r2SCAN+D3(BJ) run on tetragonal PoGa2Se4 [I4/m] finished: static dielectric constant ε_0 = 14.8
PBEsol run on CsK4H5 [C2/m], -1% biaxial strain in the (001) plane finished: static dielectric constant ε_0 = 9.2
r²SCAN run on 33R-SiC, +3% (0001) biaxial strain finished: static dielectric constant ε_0 = 10.2 [observed: unstrained SiC (α, P63mc): static permittivity 9.8]
r²SCAN run on cubic Zn3BeTe4 [P-43m], -0.75% (111) biaxial strain finished: static dielectric constant ε_0 = 9.9